{"compound": "InBaP", "space_group": "P6_3/mmc", "method": "r2SCAN meta-GGA", "computed band gap [eV]": 0.0}
{"compound": "Mg2PdO3", "space_group": "Immm", "method": "PBEsol+DMFT", "computed band gap [eV]": 1.1}
{"compound": "tetragonal CHN", "space_group": "I4mm", "system": "under 1 GPa pressure", "method": "optB86b-vdW", "computed band gap [eV]": 6.2}
{"compound": "C6H2Cl4", "space_group": "P2_1/c", "method": "HSE06+D3(BJ)", "computed band gap [eV]": 4.5}
{"compound": "NiCo3", "space_group": "P-6m2", "system": "under 8 GPa pressure", "method": "PBEsol+DMFT", "computed band gap [eV]": 0.0}
{"compound": "Y2O2Te (yttrium oxytelluride)", "space_group": "I4/mmm", "method": "DD-PBE0", "computed band gap [eV]": 1.9}
{"compound": "PbHg3S2Se2", "space_group": "Cmm2", "method": "HSE06 hybrid DFT", "remark": "doubtful: it relaxed to a cell whose proportions differ from the given one's by over 8%", "computed band gap [eV]": 1.1}
{"compound": "Hg2Cd3S5", "space_group": "Imm2", "system": "ε_biax = +0.75% in the (001) plane", "method": "HSE06 hybrid DFT", "computed band gap [eV]": 1.3}
{"compound": "C7H7NO2Se4", "space_group": "P2_1/c", "method": "r2SCAN+D3(BJ)", "computed band gap [eV]": 1.4}
{"compound": "Ag4Au3Sr2", "space_group": "Fmmm", "method": "HSE12", "computed band gap [eV]": 0.0}
{"compound": "SiCl3", "space_group": "R-3", "system": "ε_biax = -1.6% in the (0001) plane", "method": "HSE06+D3", "computed band gap [eV]": 6.4}
{"compound": "Sc3In2N5", "space_group": "R3m", "method": "DFT (PBEsol)", "computed band gap [eV]": 1.1}